DFT results

ZnTiNb2O8 (C2/c) | r²SCAN | ΔHf: -2.81 eV atom⁻¹
FeB-type YPt | time-dependent r²SCAN | energy of the dominant peak in the electron energy-loss spectrum from time-dependent DFT: 14.1 eV
In3AsS3(31-42) surface (R3m, rhombohedral) | r²SCAN+rVV10 | specific surface energy: 0.37 J m⁻²
ordered Hg0.25Zn0.75Te (P-43m, cubic) | HSE06 with spin-orbit coupling | calculated E_gap: 1.29 eV
Ag2MgSiTe4(110) surface (I-4, tetragonal) | r²SCAN | specific surface energy: 0.41 J m⁻²
ScAlN2 (Pna21), wavelength: 589 | HSE06 with independent particles, at long wavelengths | long-wavelength refractive index (HSE06-IPA): 2.19 | long-wavelength birefringence in the independent-particle approximation with HSE06 bands: 0.035
nickel(II) stannate (NiSnO3) (R-3, rhombohedral) | r²SCAN+U | ΔHf: -1.62 eV atom⁻¹
CaAu3In3 (Pmmn, orthorhombic) | r²SCAN | lowest principal value of ρe-ph at 300 K from the r2SCAN functional: 17.05 micro-ohm cm
CuIn2Se3I (Cm, monoclinic) | r²SCAN | ΔHf: -0.59 eV atom⁻¹
CaCuGe2O6 (C2/c, monoclinic) | HSE06, on the structure from r²SCAN+U, of the electrons alone, at long wavelengths | birefringence magnitude: 0.075 | refractive index: 1.851
Ca2CdSb2 (Pnma, orthorhombic) | a photodiode's simulation (drift-diffusion, with HSE06's gap and AMSET on r²SCAN's bands) | photodetector bandwidth: 13.39 GHz | efficiency-bandwidth product: 13.39 GHz | photodiode saturation current density: 1726.5 A/cm²
ordered Cs0.5K0.5ClO4 (R-3m, rhombohedral) | r²SCANh | calculated E_gap: 7.74 eV